DFT results

Within PBEsol on HSE06 geometries, the Pd_Ti defect in rutile (TiO2) (charge -1, spin 1/2, about D2h symmetry, nucleus: Ti with 6 O at 1.88 to 2.01 Å, 2.91 Å from the atom with the most spin, mean of 2 alike) (remark: not checked against measurements) is found to have a ⁴⁷Ti quadrupolar coupling constant of 19.8 MHz.